Calculated properties

DFT-PBEsol gives L12 Fe<sub>3</sub>Ga (non-spin-polarized) a density of states within about 0.4 eV of the Fermi level of 2.287 states/eV per atom and an energy relative to the ferromagnetic start of 410.7 meV per Fe atom.

LAK predicts that Nb3AsP2 (Cm) (+2% biaxial strain in the (010) plane, other dimensions held) (remark: doubtful: the average over energy may be far from the value at the Fermi level itself, and can even change the other way) has a density of states within about 0.4 eV of the Fermi level of 0.257 states/eV per atom.

PBE+D4 gives Al<sub>3</sub>B<sub>5</sub>Sb<sub>8</sub> (#156) a density of states within about 0.4 eV of the Fermi level of 0.368 states/eV per atom.

AM05 gives WSe<sub>3</sub> (tungsten triselenide) (#191) a density of states within about 0.4 eV of the Fermi level of 0.747 states/eV per atom.